Formula	Symmetry	Case	expt.	Method	Remark	Result
Hf3TiO8	I-42m	-	-	PBE	-	hole conductivity effective mass (directional harmonic mean) 1.613 m0
21R-carborundum	R3m, No. 160	+1.5% uniaxial strain along [1-100]	unstrained SiC (α, hexagonal, P63mc): hole mass 1 m_e	PBE	-	hole conductivity effective mass (directional harmonic mean) 0.586 m0
Ni2AgGe (nickel silver germanide)	Fm-3m, No. 225	on the lattice of Ni2ZnGe	-	PBEsol	-	electronic density of states near the Fermi level (within about 0.2 eV) 0.505 states/eV per atom; average Fermi velocity 6.375 10⁵ m/s; G_H 30.13 GPa; aggregate Young's modulus Y (VRH) 86.99 GPa; c11 269.5 GPa; c12 251.0 GPa
PbSi3O8	C2, No. 5	-	-	LDA	doubtful: it includes the strain energy of another functional's geometry	formation enthalpy -2.45 eV/atom
InScN2	P3m1	on the lattice of InAlN2	-	PBEsol	-	static dielectric constant 10.9
AgNbS3 (silver niobium sulfide)	R3c, No. 161	-	-	MACE-MPA-0 (machine-learned potential)	-	V/N 20.8 Å3/atom
ordered YRe2Si0.5Ge0.5C	Amm2, No. 38	-2.4% biaxial strain in the (001) plane	-	r²SCAN	doubtful: the average over energy may be far from the value at the Fermi level itself, and can even change the other way	electronic density of states near the Fermi level (within about 0.2 eV) 0.499 states/eV per atom
Ta-Re compound Ta3Re7	P3m1, No. 156	-	-	PBEsol	-	V/N 15.6 Å3/atom